{"formula": "InAl2", "sg": "C2/m", "xc": "PBEsol", "average nearest-neighbor distance at the 13-coordinate Al site [angstrom]": 3.072}